ordered Sn0.1Si0.5Ge0.4 (space group Imm2, No. 44) / HSE06 / hole conductivity effective mass (directional harmonic mean) 0.170 m_0 / excess enthalpy over a mechanical mixture of Imm2 SnGe9 and Imm2 SnSi9 23.01 meV/atom
As5BGa4 (space group I-4m2, No. 119), -1% uniaxial strain along [100] / CHGNet 0.3.0 (machine-learned potential) / lowest Γ-point phonon frequency excluding acoustic modes (imaginary reported as negative) 27.27 cm^-1
gamma'-MoC (space group P63/mmc) / r2SCAN-L / volume per atom 10.5 Å³ per atom
As2B5Bi2Sb (space group R3m, No. 160), +2% biaxial strain in the (0001) plane, other dimensions held / r2SCAN / strain energy 11.04 meV/atom / average in-plane stress (tensile positive) 4.878 GPa
AlTaZn6 (space group P4/mmm, No. 123) / MACE-MPA-0 (machine-learned potential) / formation energy per atom 0.04 eV atom⁻¹
ordered HfSiSe0.5S0.5 (space group P4mm, No. 99) / N12 (remark: without LO-TO splitting) / highest optical phonon frequency at Γ 347 cm^-1
HfInZr (space group P4/nmm, No. 129), -1.2% biaxial strain in the (110) plane / r2SCAN / out-of-plane strain ε_⊥ for the (110) orientation 0.768 %
Al2N5PSi2Sr2 (space group P1, No. 1) / r2SCAN / ρ 3.881 g/cm^3 / average nearest-neighbour interatomic distance 1.939 Å / cell length a 5.458 Å / b-axis lattice constant 5.677 Å / unit cell dimension c 6.017 Å / mean separation ⟨d⟩ between nitrogen and its 2 closest neighbors 1.797 Å
STeTi (space group P-3m1, No. 164), -4.5% biaxial strain in the (0001) plane, other dimensions held / rVV10 / lowest Γ-point phonon frequency excluding acoustic modes (imaginary reported as negative) 39.56 cm^-1
GaAl3N2As2 (space group Cmm2) / r2SCAN / formation energy per atom -0.60 eV atom⁻¹
TaAg2Cu3 (space group P4mm) / MACE-MPA-0 (machine-learned potential) / lowest Γ-point phonon frequency excluding acoustic modes (imaginary reported as negative) 59.16 cm^-1
YAsTe (space group P4/nmm), at 4.5 GPa / rev-vdW-DF2 / density of states N(E) averaged over approximately E_F ± 0.2 eV 0.341 states/eV per atom